crystal  space group  system  functional  remark  result
orthorhombic-I HfO2  Pbca  O vacancy, site 8c at 0.0 0.02 0.74  r²SCAN with HSE06 band edges  further charges may be stable  ε(−1/−2) − E_v 5.66 eV; E_c − ε(−1/−2) 0.31 eV
hexagonal La2O3  P-3m1  vacancy of O next to interstitial H  HSE06  the atom fills the vacancy  ε(+3/+1) − E_v 2.33 eV; E_c − ε(+3/+1) 2.97 eV; ε(+1/−2) − E_v 4.82 eV; E_c − ε(+1/−2) 0.49 eV
LiAg2PS4  I-42m, No. 121  As_S center  r²SCAN with HSE06 band edges  -  ε(0/−1) − E_v 1.50 eV; E_c − ε(0/−1) 1.27 eV
anatase titanium dioxide  I4_1/amd, No. 141  Cl_i center  r²SCAN with HSE06 band edges  further charges may be stable  ε(+3/+1) − E_v 1.70 eV; E_c − ε(+3/+1) 1.94 eV; ε(+1/−1) − E_v 2.21 eV; E_c − ε(+1/−1) 1.42 eV
IrPS  P2_13, No. 198  Br_S center  HSE06  -  ε(+1/0) − E_v 2.35 eV; E_c − ε(+1/0) 0.36 eV; ε(0/−1) − E_v 2.69 eV; E_c − ε(0/−1) 0.02 eV
CaIn2F8  C2/m, No. 12  H_i center  DD-RSH-CAM  -  ε(+1/−1) − E_v 8.95 eV; E_c − ε(+1/−1) 2.13 eV
Zn2Si2AsP3  C2, No. 5  V_Zn center  HSE06  further charges may be stable  ε(−1/−2) − E_v 0.68 eV; E_c − ε(−1/−2) 1.22 eV
In2Ti2O7  C2/m, No. 12  V_In center  r²SCAN with HSE06 band edges  -  ε(+3/+2) − E_v 0.09 eV; E_c − ε(+3/+2) 4.77 eV; ε(+2/+1) − E_v 1.20 eV; E_c − ε(+2/+1) 3.66 eV; ε(+1/0) − E_v 1.66 eV; E_c − ε(+1/0) 3.20 eV
Bi2GeO5  Cmc21  N on O's site, site 4a at 0 0.42 0.77  r²SCAN with HSE06 band edges  -  ε(+1/0) − E_v 0.69 eV; E_c − ε(+1/0) 3.07 eV; ε(0/−1) − E_v 1.30 eV; E_c − ε(0/−1) 2.46 eV
calcium hydroxychloride  P6_3mc, No. 186  V_O center  r²SCAN with HSE06 band edges  further charges may be stable  ε(+2/0) − E_v 2.46 eV; E_c − ε(+2/0) 4.43 eV
β-Ga2O3  C2/m  C on O's site next to interstitial Li  r2SCAN  the host may rearrange around C_O–Li_i(+3)  ε(+3/+1) − E_v 1.03 eV
yttrium carbodiimide  C2/m, No. 12  Ca_Y center  r²SCAN with HSE06 band edges  further charges may be stable  ε(0/−1) − E_v 0.91 eV; E_c − ε(0/−1) 2.66 eV